Computed values

* gas-phase fragmentation of the rearranged CrI2⁺ cation to CrI⁺ and atomic iodine: ωB97M-V//ωB97X-D3(BJ) (remark: not checked against measurements; includes a large, rough spin-orbit shift) 0 K dissociation energy 1.35 eV
* aqueous [Ga(H2PO4)(OH)(H2O)4]⁺, octahedral, singlet, ligand bound by 1 phosphoryl O, protonated at phosphoryl O ×2; ligand, in any protonation state: phosphate: B3LYP-D4/C-PCM with 12 explicit outer waters ⟨r(Ga–O_phosphoryl)⟩ 1.925 Å, average Ga–OH bond length 1.912 Å, average Ga–O_w bond distance 2.050 Å, number of H-bonds donated to outer-shell waters 9, number of H-bonds accepted from outer-shell waters 5
* α-quartz SiO2 (P3221), (F(O)–V(Si)) defect complex, charge 0, spin 1/2, about C1 symmetry, nucleus: Si with 4 O at 1.61 to 1.65 Å, 1.65 Å from the atom with the most spin: r2SCAN on HSE06 geometries (remark: the isotropic part lacks core polarization) A_iso(²⁹Si) 45.6 MHz, b(²⁹Si) (A∥ = a + 2b) -1.09 MHz
* hydroxylated monoclinic HfO2(-111) with terminal and bridging OH densities of 2.3 and 2.3 nm⁻² respectively, band of the O-H stretch of OH bonded to Hf and Zn (one mode per cell) at the reacting site after the step O-H* + ZnEt2 → O-ZnEt* + C2H6, 1.3 nm² supercell: r2SCAN+rVV10 (remark: the product may have lower forms) mean length of the bonds involved in the stretch 0.964 Å, longitudinal Cartesian force constant between the bonded atoms 48.4 eV/Å²
* Ge–H bond-breaking reaction between the OH⁻ anion and the Ge model cluster Ge(GeH3)2F-H with water as solvent, 3 additional explicit H₂O, etchant at 1 mol L⁻¹, alternative pathway (associative) rather than the lowest found: LC-ωPBE-D3(BJ)/SMD//B3LYP-D4 (remark: this method missed its lab check; ωB97M-V's barriers for Ge and SiGe are far above those from measured etch rates) overall free-energy barrier ΔG‡ (25 °C, largest climb from the reactants or any earlier minimum) 103.5 kJ mol⁻¹
* clean W(110), reaction HBpin → C6H12BO2* + H* (by C-H scission; HBpin = pinacolborane), 1.13 nm² surface unit cell: r2SCAN+rVV10 C–H separation at the saddle point for the bond that breaks 1.45 Å, TS imaginary frequency (lower bound) 1124 cm-1
* anatase TiO2 (I41/amd), Cu(Ti) center, charge -1, spin 1, about D2d symmetry, nucleus: O with 2 Ti at 1.88 to 1.94 Å and 1 Cu at 1.96 Å, 1.96 Å from the atom with the most spin, mean of 4 alike: r2SCAN on HSE06 geometries (remark: in a test radical the isotropic part was over 25% off the all-electron value) ¹⁷O Fermi contact term -34.9 MHz, uniaxial hyperfine constant b of the oxygen-17 nucleus (A∥ = a + 2b) -10.3 MHz
* zincblende SiGe, W(i) center, ordered alloy, lowest-energy configuration for each charge state: DFT (r2SCAN) (remark: not checked against measurements) elastic dipole P at charge +1, Fermi level at the valence band maximum, with P_ij = P δ_ij (positive for expansion of the host) 3.9 eV
* a-Al2O3 (7.2 OH/nm²), surface O atom (bonded to 3 Al; accepting an H bond from O; 3.0 Å below the adsorbate-free surface's top heavy atom) beside intact adsorbed BH3, adsorbed at a surface density of 0.90 × 10¹⁴ per cm²: r2SCAN+rVV10 (remark: one small patch, and a learned potential made the glass; the surface is metastable, as it has a lower form; a bond of the surface opens) length of the shortest oxygen–aluminum bond 1.77 Å, longest O-Al bond distance 1.93 Å, accepted H-bond length (H···acceptor, O donor) 1.64 Å
* clean Cu(111), bis(ethylcyclopentadienyl)ruthenium adsorbed on a full inhibitor layer of iodoethane (bound by EtI → C2H5* + I*; 2.7 per nm²), 1.48 nm² supercell, gas pressure 10 Pa: transition-state theory on rev-vdW-DF2//r2SCAN+rVV10 (remark: not checked against measurements; with estimated vibrations) log10 of the fractional coverage of physisorbed or chemisorbed intact molecules in equilibrium with the gas at 250 °C, not counting reactions -9.0
* GaN, N(Ga) center, M_tot = 0 μ_B at q = +2, M_tot = 1 μ_B at q = +1, metastable state at q = +1: hybrid DFT (HSE06) (remark: such values missed their lab check) PL FWHM (0 K, electron capture, initial charge +2) 0.40 eV
* AlN, P(Al) center, defect charge of -2: DFT (r2SCAN) avg. Bader charge (2 N sites, 1.8 Å from defect center) -2.24 e, avg. Bader charge (2 Al sites, 2.5 Å from defect center) 2.40 e, N Bader charge (one atom, 2.6 Å from the defect center) -2.35 e, N Bader charge (one atom, 2.9 Å from the defect center) -2.31 e, avg. Bader charge (2 Al sites, 2.9 Å from defect center) 2.39 e, avg. Bader charge (2 Al sites, 3.1 Å from defect center) 2.40 e
* reaction Rh(CH2CHCHCH2)(Cp)* → Rh(CH2CHCCH2)(Cp)* + H* on Rh(211) precovered with 11.2 H per nm², 1.78 nm² surface supercell: optB88-vdW//rev-vdW-DF2 (remark: the same calculation in rev-vdW-DF2 missed its lab check on clean surfaces' barriers; it binds differently on the clean surface) transition-state energy relative to that on the clean surface, both referenced to the gas phase 0.57 eV
* layer of Co adatoms on the Co/Si-terminated (100) surface of CoSi, 1.17 nm² surface supercell: rev-vdW-DF2 (remark: not checked against measurements; the surface itself rearranges; lies above a mixture of thinner and denser layers in rev-vdW-DF2) E_f per adsorbate at 5.1 nm⁻² (average, referenced to bulk Co) 0.74 eV, E_f per adsorbate at 7.7 nm⁻² (average, referenced to bulk Co) 0.69 eV, E_f per adsorbate at 10.2 nm⁻² (average, referenced to bulk Co) 0.62 eV
* untwisted (0°) InSe bilayer with AbbA BccB interlayer registry, biaxially strained by +1%, stacking written from the bottom layer up, anion sites capitalized: HSE06-D3(BJ) on r2SCAN+rVV10 geometries (remark: not checked against measurements) potential step (top vacuum minus bottom vacuum) 5.3 mV
* single gas-phase pair of neutral Sr and Sn atoms, lowest-lying state found, measured from the free-atom dissociation limit: scalar-relativistic ωB97M-V (remark: not checked against measurements) potential energy of interaction with the atoms 1.3 Å apart 73.29 eV, potential energy of interaction with the atoms 1.4 Å apart 50.91 eV, potential energy of interaction with the atoms 1.5 Å apart 35.45 eV, potential energy of interaction with the atoms 1.6 Å apart 24.75 eV, potential energy of interaction with the atoms 1.8 Å apart 12.18 eV, potential energy of interaction with the atoms 2 Å apart 6.072 eV